Calculated properties

Q: What does r2SCAN meta-GGA give for Na2MgZrSe4 (sodium magnesium zirconium selenide) (P2/m, monoclinic)?
A: The mean electron effective mass is 0.52 m_e.